| Formula | Case | Method | Remark | Mean initial-state O 1s binding-energy shift (relative to the same atoms without the defect) [eV] |
|---|---|---|---|---|
| amorphous oxide of In and Ga in the atomic ratio 2:1 | 11 O atoms (those within 4 Å of the defect) at an O vacancy holding one H (charge -1; as H on metal; the missing O was bonded to 2 In and 1 Ga; nearest metals Ga at 1.9 Å, In at 2.2 Å, In at 2.3 Å, In at 3.0 Å and In at 3.6 Å) | DFT-r2SCAN | not checked against measurements; a learned potential made the glass; it may ionize in a larger cell; metals trap two of the electrons, and in HSE06 such forms are almost never as stable as charge +1; includes a lasting rearrangement of the glass; without the cell's charged background, about 0.2 eV higher per unit of positive charge | 0.06 |